Within r²SCAN on r²SCAN+rVV10 geometries, reacted CF3COOH (split into C2F3O2 (on Si) and H (on O)) on dehydrated amorphous SiO2 surface exposing strained silicon atoms and bearing 1.4 free OH groups per square nanometer (surface coverage 0.69 nm⁻²) (remark: one small patch, and a learned potential made the glass; the surface is metastable, as it has a lower form; other products may be lower) is found to have an adsorbate-induced vacuum level shift relative to the adsorbate-free surface of 0.12 eV.